crystal, space group, theory, result
orthorhombic molybdenum nickel boride, -, r²SCAN, formation energy -0.50 eV/atom
Mg2PtSi, #194, PBEsol with the coupling to phonons, Sommerfeld coefficient γ 2.71 mJ/(mol K²)
LiNbMoO6, P-421m, r²SCAN, volume 11.2 Å³/atom
beta-Zn2(SeO3)Cl2, -, r2SCAN+D4, formation energy -1.30 eV/atom
Y2BiPo, #166, r2SCAN+rVV10, net magnetic moment 0.00 μB/atom
BaNi2Si, #59, linear response in PBEsol, electron-phonon coupling λ 0.26
Cu2Al3Si3P8, #81, r²SCAN, calculated band gap 0.00 eV
RuIrP, #216, r²SCAN, share of sunlight that a flat surface absorbs 28 %; plasmonic quality −ε1/ε2 at 450 nm 0.00; reflectance at 450 nm 45 %; contrast of the reflectance between polarisations at 450 nm 0 points
RhNbO4, #109, r2SCAN+rVV10, net magnetic moment 0.00 μB/atom
KZnP, #194, r²SCAN, density 3.10 g/cm³; cohesive energy 2.50 eV/atom
PbBeB2O5, #14, r²SCAN, density 5.73 g/cm³; energy above competing phases -15 meV/atom; cohesive energy 6.13 eV/atom
LiHfCoSn, #216, r2SCAN+rVV10, volume 14.9 Å³/atom